Crystal	Symmetry	Case	Method	Remark	Result
orthorhombic magnesium tin oxide MgSnO2 (0 1 0) surface	Ama2	slab thickness = 9.3 Å	r²SCAN+rVV10	-	surface energy per unit area 1.03 J/m2
rocksalt zirconium mononitride	Fm-3m	-	r²SCAN+rVV10	-	density of states within about 0.4 eV of the Fermi energy 0.313 states/eV per atom
Pb3S2I2	-	(110) surface slab, approximately 12 Å thick, indexed in the unit cell of the ordered structure	HSEsol	-	calculated Eg^dir 2.276 eV
cubic silver astatide (1 1 0) surface	F-43m	slab thickness = 14.1 Å	DFT-r2SCAN	-	surface energy per unit area 0.07 J/m2
hexagonal cesium nickel iodide CsNiI3 (10-10) surface	P6_3/mmc	slab thickness = 13.7 Å	DFT-PBEsol	not the ground state	surface energy per unit area 0.09 J/m2
G-phase MnAl12	-	substitutional rhenium impurity at the manganese site, substitution level 1/4	DFT-PBEsol	-	energy of substitution -0.37 eV
hexagonal Sc3Ru3Ge2Si	P-62m	neutral hydrogen interstitial defect, supercell of 27 atoms	r²SCAN+rVV10	-	density of states within about 0.4 eV of the Fermi energy 0.304 states/eV per atom
tetragonal La-Y-Sc-Ni compound LaYSc8Ni10	I4/mmm	-	MACE-MPA-0 (machine-learned potential)	-	mean atomic volume 16.9 A^3/atom
NbRh3	Pm-3m	Pt substituting for Rh, 8.33% Pt	LDA (VWN)	-	density of states within about 0.4 eV of the Fermi energy 0.620 states/eV per atom
K3InBr4	I4/mmm	(100) surface, 6.5 Å film	DFT-PBEsol	-	surface energy per unit area 0.10 J/m2
monoclinic W3MoS5Te3	Pm	-	r²SCAN+rVV10	-	unit-cell parameter a 5.702 Å; b-axis length 3.299 Å; unit cell dimension c 13.29 Å
tetragonal Mg-Sc-Al compound MgSc2Al9	P4/mmm	neutral magnesium on the scandium site, supercell of 48 atoms	DFT-HSE06	-	density of states within about 0.4 eV of the Fermi energy 0.309 states/eV per atom
tetragonal Ti-Mo-Ru-Co compound Ti3MoRuCo	P4mm	neutral vacant titanium site (next to 4 Co, 4 Ru and 6 Ti), supercell of 24 atoms	DFT-r2SCAN	-	density of states within about 0.4 eV of the Fermi energy 0.812 states/eV per atom; spin polarization around the Fermi energy -0.95 %; M_tot per cell 1.928 μ_B; largest single-site spin moment (m_max) 1.171 μ_B
trigonal Co-Ni-Cu compound CoNi4Cu3 (11-20) surface	P3m1	slab thickness = 3.7 Å	DFT-r2SCAN	-	density of states within about 0.2 eV of the Fermi energy 0.668 states/eV per atom; spin polarization around the Fermi energy -62.42 %; largest single-site spin moment (m_max) 2.101 μ_B
BiCoO3	Pnma	(100) surface, 10.9 Å film	v2-sregTM	-	ionization energy 5.06 eV
monoclinic Sn4Hg2Se2STe3	Pm	-	evGW0@r²SCAN	-	calculated band gap Eg 0.84 eV